First-principles data

When Ag2Pb2BrCl5 (space group Cm) is calculated with DFT (r2SCAN), the highest phonon frequency at q = 0 for the cell used in the calculation is 218.3 cm^-1 and the mixing enthalpy with respect to Pm AgPbBr3 and Pm AgPbCl3 is -0.891 meV per atom.

We ran DFT (r2SCAN) on Zn3SSeTe (space group Imm2, No. 44) and found that its highest phonon frequency at q = 0 for the cell used in the calculation is 282.0 cm^-1.

We ran EAM (force field) on L11 NiCu and found that its highest phonon frequency at q = 0 for the cell used in the calculation is 306.4 cm^-1.

Experimentally, unstrained NiO (rhombohedral, R-3m) has an ordered moment of 2 μB (for Ni, neutron diffraction). We ran hybrid DFT (HSE06) on nickelous oxide (NiO) (space group R-3m, No. 166) (uniaxial [11-20] strain of -2.25%, laterally clamped) and found that its highest phonon frequency at q = 0 for the cell used in the calculation is 571.8 cm^-1, its largest on-site spin moment is 1.693 μB, its elastic strain energy is 5.404 meV per atom and its uniaxial tensile stress (negative in compression) is -8.527 GPa.

We ran r2SCAN+D3(BJ) on ordered Sn0.5Si0.5P (space group Cm, No. 8) and found that its highest phonon frequency at q = 0 for the cell used in the calculation is 475.9 cm^-1 and its mixing enthalpy with respect to R3m SiP and R3m SnP is 30.45 meV per atom.

We ran PET-OMat-S (machine-learned potential) on ordered CuGa0.5Al0.5S2 (space group I-4, No. 82) and found that its highest phonon frequency at q = 0 for the cell used in the calculation is 419.5 cm^-1.

We ran r2SCAN+D3(BJ) on IBrCl2 (space group Cm, No. 8) (remark: doubtful: this method may have relaxed the cell to another structure than the given one) and found that its highest phonon frequency at q = 0 for the cell used in the calculation is 301.4 cm^-1.

When Li3SO4F (space group P-43m, No. 215) is calculated with optB86b-vdW, the highest phonon frequency at q = 0 for the cell used in the calculation is 1071 cm^-1.